First-principles data

Formula  Symmetry  Case  Functional  Remark  Softest optical mode frequency at q = 0 (negative if unstable) [1/cm]
L10 PdHg  -  under +3% shear between [100] and [001]  DFT-PBEsol  -  122.1
Cu2CrSiSe4  #121  -  PET-OMat-S (machine-learned potential)  -  61.17
LaIrAl6  P4/mmm  -  SevenNet-0 (machine-learned potential)  -  51.65
C6H4N2Se  #14  pressure: 1.5 GPa  PET-OMAD-S+D3(BJ) (machine-learned potential)  -  30.21
CsNiIrCl6  #149  -  DFT-PBEsol  -  40.71
C2H7N3S2  #2  -  rVV10  -  61.59
RuBi2AlO6  #148  -  DFT-PBEsol  -  94.10
NpIr2Si2  #129  +2.25% [001] uniaxial strain, lateral dimensions fixed  DFT-PBEsol  not the ground state  57.09
Zr2TiCrN4  #74  -  SevenNet-l3i5 (machine-learned potential)  -  -65.06
La2Zn5Sn3  P-4m2  -  PET-OMat-S (machine-learned potential)  -  -28.74
ScSbSe3  -  sheet, +0.8% biaxial strain in its plane  DFT-r2SCAN  -  53.04
ordered Ga0.2In0.6Al0.2N  #44  -  DFT-PBEsol  -  82.54